Simulation summary

At the DFT (r2SCAN) level, Ga7As3Sb4 in R3m shows a ΔEf of -0.29 eV per atom. At the AM05 level, CrAu₅ in Pmmm (remark: doubtful: it includes the strain energy of another functional's geometry) shows a ΔEf of 0.06 eV per atom.